DFT results

With HSE06 hybrid DFT, we obtain for CsFeO₂ (space group P2₁2₁2₁, No. 19) an Eg (HSE06) of 4.75 eV. Calculations on V₄Fe₃Ir₄Be₅ (space group P4̄3m, No. 215) with r2SCAN meta-GGA yield a net magnetic moment μ of 0.0 Bohr magnetons per atom. With DFT (PBE), we obtain for NdPdSn (space group P6̄2m, No. 189) a calculated density of 8.72 g/cm³, a formation energy ΔEcp relative to the most competing phases of -87 meV/atom and a density of states at the Fermi level of 0.36 per eV per atom. Calculations on Li₃MoCl₆ (space group Cm, No. 8) with r2SCAN+D4 yield a net magnetic moment μ of 0.0 Bohr magnetons per atom. Calculations on batisite (Na₂BaTi₂Si₄O₁₄) (space group Ima2, No. 46) with HSE06 hybrid DFT yield a theoretical smallest valence-to-conduction band separation at the same k-point of 5.35 eV. Calculations on Cs2AgWCl6 (space group Fm-3m) with r2SCAN+rVV10 yield an E_f of -1.5 eV/atom. With r2SCAN+rVV10, we obtain for copper cobaltite (CuCo₂O₄) (space group Imma, No. 74) an E_f of -1.1 eV/atom. Calculations on Sr2FeTeO6 (space group P21/c) with r2SCAN+U yield a maximum on-site magnetic moment of 3.40 Bohr magnetons, a magnetization of 0.00 T and an E(lowest non-FM order) − E(FM) of -21 meV per magnetic atom. Calculations on K₃AlSb₂O₆ (space group P3̄m1, No. 164) with r2SCAN meta-GGA yield a theoretical smallest valence-to-conduction band separation at the same k-point of 3.35 eV. Calculations on KEuCr2O6 (space group P4/mmm) with r2SCAN meta-GGA yield an E_f of -2.4 eV/atom. With DFT (PBE), we obtain for Nb₂IrB₂ (space group Immm, No. 71) an E_f of -0.7 eV/atom. With r2SCAN meta-GGA, we obtain for AlP₂O₅N (space group F222, No. 22) a volume of 20 A^3/atom.